Q: What does RPBE//r²SCAN+rVV10 give for the etch step (*O)SiF3 + Cl2(g) → *OCl + SiClF3(g) (Cl2 breaking the last Si-O back bond; once the site has reacted with 2 HF) on amorphous SiO₂ film surface carrying 4.1 fluorine atoms per nm² (at a site where one Si atom starts bonded to F at 1.56, F at 1.57, F at 1.57, O at 1.60 Å, 1.45 nm² cell) (remark: r2SCAN+rVV10 missed its lab check on barriers; a lower path may exist; one patch of a glass that a learned potential made; one site of one small amorphous model; the surface is metastable, as it has a lower form)?
A: The activation barrier (from the adsorbed state) is 2.95 eV, the transition-state energy (relative to the separated reactants) is 3.18 eV, the reverse barrier (from the adsorbed products) is 1.55 eV and the overall barrier (largest rise from any state to a later one, desorption included) is 3.18 eV.

Q: What does RPBE//r²SCAN+rVV10 give for the etch step Cl2(g) → Cl (on a further Ge) + Cl (on a further Si), with the surface's Si-Ge parted (the first reaction of Cl2 near the Si-Ge dimer bond of (*Ge)2(*GeH)SiH) on Si₀.₅Ge₀.₅(100)(2×1) with one H per dimer atom (near the site: one Ge atom starts bonded to H at 1.54, Si at 2.40, Si at 2.41, Si at 2.44 Å, 1.22 nm² cell) (remark: r2SCAN+rVV10 missed its lab check on barriers; another bond may react more easily; one random arrangement of the alloy)?
A: The activation barrier (from the adsorbed state) is 0.34 eV, the transition-state energy (relative to the separated reactants) is 0.43 eV, the reverse barrier is 2.84 eV and the overall barrier (largest rise from any state to a later one) is 0.43 eV.

Q: What does HSE06-D3(BJ)//r²SCAN+rVV10 give for the ligand transfer F* + Si(CH3)4 → CH3* + SiF(CH3)3, which hands CH3 to a top Pb atom (originally bonded to 7 F) on (111) surface of β-PbF₂ (1.35 nm² cell) (remark: r2SCAN+rVV10 missed its lab check on barriers; a lower path may exist; a surface atom is also pulled from its site)?
A: The activation barrier (from the adsorbed state) is 1.81 eV, the transition-state energy (relative to the separated reactants) is 1.34 eV and the overall barrier (largest rise from any state to a later one, desorption included) is 1.81 eV.

Task: estimate the r²SCAN+rVV10 result for the reaction O-H* + SiH(NMe2)3 → O-SiH(NMe2)2* + HNMe2 (first ligand exchange) on m-HfO₂(1̄11) carrying 2.3 terminal OH/nm², 2.3 bridging OH/nm² and 2.3 H₂O/nm² (1.31 nm² cell) (remark: this method missed its lab check on barriers).
Answer: activation barrier (from the adsorbed state) 0.57 eV, transition-state energy (relative to the separated reactants) -0.34 eV, reverse barrier (from the adsorbed products) 1.25 eV and overall barrier (largest rise from any state to a later one, desorption included) 0.58 eV

Q: What does r²SCAN+rVV10 give for the reaction Ge-H* + AlMe2(OiPr) → Ge-Me* + AlHMe(OiPr) (ligand's swap with surface hydrogen) on H-passivated Ge(100)-(2×1), each dimer atom bonded to one H (1.28 nm² cell) (remark: not checked against measurements)?
A: The activation barrier (from the adsorbed state) is 1.11 eV, the transition-state energy (relative to the separated reactants) is 0.50 eV, the reverse barrier (from the adsorbed products) is 0.89 eV and the overall barrier (largest rise from any state to a later one, desorption included) is 1.11 eV.

Q: What does r²SCAN on r²SCAN+rVV10 geometries give for the reaction Si-O + HBr → Si-Br + H-O of one molecule with one Si-O bond in La₂Si₂O₇ in non-crystalline form (at the bond with the lowest transition state found) (remark: barely checked against measurements; a learned potential made the glass; probably about 0.2 eV too low, to judge by coupled cluster on molecules; the search is unsure in glasses with a metal; the molecule may have easier ways to react; counts from a state in which the molecule or bond has already parted; the molecule is no longer intact at the start)?
A: The activation barrier (from the molecule's lowest state beside the bond) is 0.45 eV.

Q: What does ωB97M-V//r²SCAN+rVV10 give for the reaction O-H* + AlMe3 → O-AlMe2* + CH4 (first ligand exchange) on GaN(0001), with OH on three in four of the top Ga atoms and H2O on the rest (1.05 nm² cell) (remark: r2SCAN+rVV10 missed its lab check on barriers; other bonds change too; the polar slab has an unscreened field)?
A: The activation barrier (from the adsorbed state) is 0.45 eV.

Task: estimate the RPBE//r²SCAN+rVV10 result for the ligand transfer Cl* + Hdmae → dmae* + HCl (dmae = 2-dimethylaminoethoxide), which hands dmae to a top Mg atom (originally bonded to 5 Cl) on MgCl₂ (101̄4) (1.56 nm² cell) (remark: r2SCAN+rVV10 missed its lab check on barriers; a lower path may exist).
Answer: activation barrier (from the adsorbed state) 1.09 eV, transition-state energy (relative to the separated reactants) 0.76 eV and reverse barrier (from the adsorbed products) 0.53 eV

Task: estimate the rev-vdW-DF2 on r²SCAN+rVV10 geometries result for the reaction Nb-O + HF → Nb-F + H-O of one molecule with one Nb-O bond in Nb₂O₅ in non-crystalline form (at one 1.9 Å bond picked as typical, with the attacked Nb bonded to 6 O, and the leaving O to 3 Nb at angles of 106° and 131° to the bond) (remark: barely checked against measurements; a learned potential made the glass; other bonds change too; probably about 0.2 eV too low, to judge by coupled cluster on molecules; the search is unsure in glasses with a metal; includes the molecule's move from another atom, where it may react more easily; the attacked bond doesn't fully break).
Answer: activation barrier (from the molecule's lowest state beside the bond) 0.58 eV

Q: What does RPBE//r²SCAN+rVV10 give for the reaction NH2N(CH3)2(g) → NH2* + N(CH3)2* (dissociative adsorption; NH2 goes to the Sb atom and N(CH3)2 to the Ga atom) at two bonded surface atoms (bare Ga and bare Sb) on clean GaSb(110) (1.58 nm² cell) (remark: r2SCAN+rVV10 missed its lab check on barriers; its electronic state is in doubt)?
A: The activation barrier (from the adsorbed state) is 1.60 eV, the transition-state energy (relative to the separated reactants) is 1.15 eV and the reverse barrier is 1.48 eV.

Q: What does HSE06-D3(BJ)//r²SCAN+rVV10 give for the reaction O-H* + SnBr4 → O-SnBr3* + HBr (first ligand exchange) on hydroxylated rutile SnO₂(110) with 4.7 terminal OH and 4.7 bridging OH per nm² (1.29 nm² cell) (remark: r2SCAN+rVV10 missed its lab check on barriers; a lower path may exist; sensitive to the slab's thickness)?
A: The activation barrier (from the adsorbed state) is 1.23 eV, the transition-state energy (relative to the separated reactants) is 0.37 eV, the reverse barrier (from the adsorbed products) is 0.74 eV and the overall barrier (largest rise from any state to a later one, desorption included) is 1.23 eV.

Q: What does r²SCAN+rVV10 give for the reaction GaCl3(g) → GaCl2* + Cl* (dissociative adsorption) at two atoms of one trimer (bare As and bare As) on clean InAs(111)B-2×2 (1.92 nm² cell) (remark: this method missed its lab check on barriers)?
A: The activation barrier (from the adsorbed state) is 1.41 eV, the transition-state energy (relative to the separated reactants) is 0.38 eV and the reverse barrier is 0.83 eV.

Task: estimate the RPBE//r²SCAN+rVV10 result for the etch step CHF3(g) → CF2 (near the surface, with no covalent bond to it) + F (on 2 Zr) + H (on 1 O) (CHF3 breaking its C-F bond) on clean m-ZrO₂(001) (1.07 nm² cell) (remark: not checked against measurements; other bonds change too; the surface is metastable, as it has a lower form).
Answer: activation barrier (from the adsorbed state) 0.86 eV, transition-state energy (relative to the separated reactants) 1.00 eV, reverse barrier 0.59 eV and overall barrier (largest rise from any state to a later one) 1.00 eV

Task: estimate the rev-vdW-DF2//r²SCAN+rVV10 result for the reaction O-H* + TiF4 → O-TiF3* + HF (first ligand exchange) on hydroxylated TiO₂ (anatase) (001), 4.7 terminal OH/nm^2 (1.28 nm² cell) (remark: r2SCAN+rVV10 missed its lab check on barriers; the saddle covers only part of the step).
Answer: activation barrier (from the adsorbed state) 0.37 eV, transition-state energy (relative to the separated reactants) -0.38 eV, reverse barrier (from the adsorbed products) 0.09 eV and overall barrier (largest rise from any state to a later one, desorption included) 0.67 eV

Q: What does r²SCAN+rVV10 give for the etch step *NH2 + *NH → *N + NH3(g) (NH3 forming from NH2 and a neighbouring NH; once the site has reacted with 3 HF) on bare ZrN(100) (1.36 nm² cell) (remark: not checked against measurements; a higher saddle may lie on the way; its electronic state is in doubt; the initial surface may have a lower form; the saddle covers only a later part of the step)?
A: The activation barrier is 0.64 eV.

Task: estimate the RPBE//r²SCAN+rVV10 result for the reaction AlMe2(OiPr) → AlMe(OiPr)* + Me* (dissociative adsorption) on uncovered TiN(100) surface (1.16 nm² cell) (remark: r2SCAN+rVV10 missed its lab check on barriers; its electronic state is in doubt).
Answer: activation barrier (from the adsorbed state) 1.80 eV, transition-state energy (relative to the separated reactants) 1.07 eV and reverse barrier 0.00 eV

Task: estimate the HSE06-D3(BJ)//r²SCAN+rVV10 with a ωB97M-V cluster correction result for the etch step (*Si)GeH2Cl + H2O(g) → *SiH + GeH2Cl(OH)(g) (H2O breaking the last Ge-Si back bond) on Si(111), with one H on each top Si atom (1.15 nm² cell) (remark: r2SCAN+rVV10 missed its lab check on barriers; a lower path may exist).
Answer: activation barrier (from the adsorbed state) 1.94 eV, transition-state energy (relative to the separated reactants) 1.72 eV and reverse barrier (from the adsorbed products) 1.64 eV

Task: estimate the rev-vdW-DF2//r²SCAN+rVV10 result for the etch step *InF + F2(g) → *InF-F + F (on 1 P), where F is shared with In (F2 splitting its F-F bond; once the site has reacted with 1 F2) on bare (110) facet of InP (1.47 nm² cell) (remark: not checked against measurements; a barrierless path may exist; a higher saddle may lie on the way; a lower path may exist; the saddle covers only a later part of the step).
Answer: activation barrier (from the start of the path) 0.13 eV and transition-state energy (relative to the separated reactants) -5.63 eV

Q: What does r²SCAN+rVV10 give for the reaction N-InMe(NH2)* + NH3 → N-In(NH2)2* + CH4 (co-reactant's ligand exchange; following N-H* + InMe3 → N-InMe2* + CH4 and then N-InMe2* + NH3 → N-InMe(NH2)* + CH4; the grafted In is bonded to one N and two NH2 of the surface) on (0001) surface of β-Si₃N₄ covered with NH₂ (6.0 nm⁻²) and NH (6.0 nm⁻²) (1.50 nm² cell) (remark: this method missed its lab check on barriers)?
A: The activation barrier (from the adsorbed state) is 1.53 eV, the transition-state energy (relative to the separated reactants) is 1.12 eV and the reverse barrier (from the adsorbed products) is 1.77 eV.

Task: estimate the rev-vdW-DF2//r²SCAN+rVV10 result for the ligand transfer F* + AlCl(CH3)2 → Cl* + AlF(CH3)2, which hands Cl to the added Al atom (originally bonded to 5 F; already with 1 Cl in place of as many F) on α-AlF₃(011̄2) decorated with a single added AlF₃ unit (1.92 nm² cell) (remark: r2SCAN+rVV10 missed its lab check on barriers; a higher saddle may lie on the way; a lower path may exist; the saddle covers only part of the step).
Answer: activation barrier (from the adsorbed state) 2.49 eV, transition-state energy (relative to the separated reactants) 0.58 eV, reverse barrier (from the adsorbed products) 2.74 eV and overall barrier (largest rise from any state to a later one, desorption included) 2.49 eV

Q: What does RPBE//r²SCAN+rVV10 give for the reaction Sb (adatom) + As (top layer) → Sb (top layer) + As (adatom) (an adatom's exchange into the top layer) on clean InAs(110) (1.57 nm² cell) (remark: not checked against measurements)?
A: The activation barrier is 0.69 eV and the reverse barrier (from an intermediate) is 0.60 eV.

Q: What does r²SCAN+rVV10 give for the reaction H* + Br* → HBr(g) (recombinative desorption) at neighbouring atoms of two dimers in one row (Ge-H and Sn-Br) on otherwise uncovered germanium (001) surface with 2×1 periodicity (2.56 nm² cell) (remark: this method missed its lab check on barriers; no saddle was found)?
A: The activation barrier is 1.87 eV.

Task: estimate the HSE06-D3(BJ)//r²SCAN+rVV10 result for the ligand transfer F* + Al(CH3)3 → CH3* + AlF(CH3)2, which hands CH3 to a top Sc atom (originally bonded to 6 F) on sixfold-coordinated site on ScF₃(100) (1.62 nm² cell) (remark: r2SCAN+rVV10 missed its lab check on barriers; a higher saddle may lie on the way; a lower path may exist).
Answer: activation barrier (from the adsorbed state) 0.60 eV, transition-state energy (relative to the separated reactants) -1.20 eV, reverse barrier (from the adsorbed products) 0.66 eV and overall barrier (largest rise from any state to a later one, desorption included) 2.36 eV

Task: estimate the rev-vdW-DF2//r²SCAN+rVV10 result for the etch step *TaOF2 + *F → TaOF3(g) (the Ta is an adatom, and takes F from the terrace) on Ta(110) with a terrace F density of 7.3 per nm² (1.23 nm² cell) (remark: not checked against measurements; its electronic state is in doubt; the saddle may be that of another motion).
Answer: activation barrier 0.57 eV and overall barrier (largest rise from any state to a later one, desorption included) 2.81 eV

Q: What does r²SCAN+rVV10 give for the reaction O-H* + TiCl4 → O-TiCl3* + HCl (first ligand exchange) on 4H-SiC(0001) with every top-layer Si capped by one OH (0.98 nm² cell) (remark: this method missed its lab check on barriers; a higher saddle may lie on the way; on the hexagonally stacked one of this polytype's two terraces)?
A: The activation barrier (from the adsorbed state) is 0.78 eV, the transition-state energy (relative to the separated reactants) is 0.36 eV, the reverse barrier (from the adsorbed products) is 0.98 eV and the overall barrier (largest rise from any state to a later one, desorption included) is 0.78 eV.

Q: What does HSE06-D3(BJ)//r²SCAN+rVV10 give for the etch step *AsH + HF(g) → F (on 1 Ga) + *AsH-H (HF splitting its H-F bond; once the site has reacted with 1 HF) on unpassivated In₀.₅Ga₀.₅As(110) surface (1.46 nm² cell) (remark: not checked against measurements; a lower path may exist; the alloy is an ordered stand-in)?
A: The activation barrier (from the adsorbed state) is 1.45 eV, the transition-state energy (relative to the separated reactants) is 0.46 eV and the reverse barrier is 0.30 eV.

Q: What does ωB97M-V//r²SCAN+rVV10 give for the ligand transfer Cl* + Sn(acac)2 → acac* + SnCl(acac), which hands acac to a top Ni atom (originally bonded to 5 Cl) on NiCl₂ (101̄4) (1.44 nm² cell) (remark: r2SCAN+rVV10 missed its lab check on barriers; a lower path may exist; crowded by its periodic images; no saddle was found; the barrier may be largely the molecule's release from another site)?
A: The activation barrier (from the adsorbed state) is 1.37 eV.

Task: estimate the r²SCAN+rVV10 result for the reaction Zn(CH3)2(g) → ZnCH3* + CH3* (dissociative adsorption; ZnCH3 goes to the As atom and CH3 to the Ga atom) at two bonded surface atoms (bare Ga and bare As) on GaAs (111)A (clean, 2x2 reconstruction) (1.66 nm² cell) (remark: this method missed its lab check on barriers; a lower path may exist).
Answer: activation barrier (from the adsorbed state) 0.12 eV, transition-state energy (relative to the separated reactants) -0.37 eV, reverse barrier 1.34 eV and overall barrier (largest rise from any state to a later one) 0.12 eV

Task: estimate the r²SCAN+rVV10 result for the etch step *Cu + *OH + HCl(g) → *Cu-Cl + H2O(g) (HCl turning OH into H2O; once the site has reacted with 1 HCl) on unpassivated Cu₂O(111) surface (1.24 nm² cell) (remark: not checked against measurements; a barrierless path may exist; a higher saddle may lie on the way; other bonds change too; the saddle covers only a later part of the step; the surface is metastable, as it has a lower form).
Answer: activation barrier (from the adsorbed state) 0.01 eV, transition-state energy (relative to the separated reactants) -0.46 eV and overall barrier (largest rise from any state to a later one, desorption included) 0.37 eV

Task: estimate the r²SCAN+rVV10 result for the reaction O-AlMeCl* + O3 → O-AlCl(CH2-OOOH)* (oxidant's insertion; following O-H* + AlMe2Cl → O-AlMeCl* + CH4; the grafted Al is bonded to one O and two OH of the surface) on α-phase Al₂O₃(0001) surface after hydroxylation, with an areal density of bridging OH of 15.3 nm⁻² (1.37 nm² cell) (remark: not checked against measurements; a barrierless path may exist; one determinant describes ozone poorly).
Answer: activation barrier (from the adsorbed state) 0.33 eV, transition-state energy (relative to the separated reactants) -0.20 eV, reverse barrier 2.10 eV and overall barrier (largest rise from any state to a later one) 0.33 eV

Task: estimate the rev-vdW-DF2//r²SCAN+rVV10 result for the reaction In (second layer) + Si (top layer) → In (top layer) + Si (second layer) (direct exchange between the top two layers; the two bonded atoms swap places directly, with no adatom or vacancy to help) on clean Si(001)-2×1 at an in-plane strain of −3.0% (2.22 nm² cell) (remark: not checked against measurements; the surface rearranged as it relaxed).
Answer: activation barrier (largest rise from a minimum to a saddle) 0.49 eV and reverse barrier 1.36 eV

Q: What does PBE0-D3(BJ) on r²SCAN+rVV10 geometries give for the reaction Ge-Ge + H2O → Ge-OH + H-Ge of one molecule with one Ge-Ge bond in GeSe in non-crystalline form (at one 2.56 Å bond picked as typical, with the attacked Ge bonded to 1 Se and 2 Ge, and the leaving Ge to 1 Se and 3 Ge at angles of 98°, 128° and 132° to the bond) (remark: barely checked against measurements; a learned potential made the glass; other bonds change too; probably about 0.2 eV too low, to judge by coupled cluster on molecules; includes the molecule's move from another atom, where it may react more easily; the attacked bond doesn't fully break)?
A: The activation barrier (from the molecule's lowest state beside the bond) is 1.81 eV.